We ran HSE on orthorhombic TaMo₂WN₄ [Amm2] and found that its longitudinal speed of sound in a polycrystal is 7.247 km/s, its transverse speed of sound in a polycrystal is 4.028 km/s and its elastic Debye temperature is 617.5 K.
We ran GGA-PBEsol on orthorhombic La₃Y₃Mg₂InAl₃ [Imm2] and found that its longitudinal speed of sound in a polycrystal is 4.472 km/s, its transverse speed of sound in a polycrystal is 2.610 km/s and its elastic Debye temperature is 290.6 K.
We ran GGA-PBEsol on orthorhombic Ca₂Mg₂AsSe₂Cl [Imm2] and found that its longitudinal speed of sound in a polycrystal is 4.944 km/s, its transverse speed of sound in a polycrystal is 2.894 km/s and its elastic Debye temperature is 336.1 K.
When cubic Au₃N [Pm-3m] is calculated with rev-vdW-DF2, the longitudinal speed of sound in a polycrystal is 3.224 km/s, the transverse speed of sound in a polycrystal is 1.220 km/s and the elastic Debye temperature is 152.3 K.